DFT results

Q: What does r2SCAN meta-GGA give for RbNaCo₂O₄ in I-4?
A: The atomic volume is 14.4 Å3/atom.